Calculated properties

Rb2Mg2S3 (C2/m) by r2SCAN+rVV10 -> E_form -1.56 eV per atom
TaCo2B (P21/c) by r²SCAN -> E_form -0.43 eV per atom